First-principles data

| Formula | Symmetry | Case | Theory | Phononic part of the thermal conductivity [W m-1 K-1] | Isotopically pure lattice thermal conductivity [W m-1 K-1] | Lattice thermal conductivity at a crystallite size of 100 nm [W m-1 K-1] | Lattice thermal diffusivity α$_L$ [mm²/s] | Heat capacity at constant volume (C$_v$) [MJ/(m³ K)] | Heat-capacity-weighted relative anharmonic linewidth (% of phonon frequency) |
|---|---|---|---|---|---|---|---|---|---|
| ScGaTeO$_6$ | P-31c | 600 K | DFT (r2SCAN) | 5.3 | 5.3 | 4.0 | 1.6 | 3.39 | 2.8 |